{"formula": "Si2BP", "sg": "I-42d", "case": "wavelength: 213", "xc": "HSE06 with independent particles", "HSE06 absorption coefficient at 213 nm [per μm]": 210.09, "ion-clamped IPA dielectric constant computed on HSE06 bands": 9.15}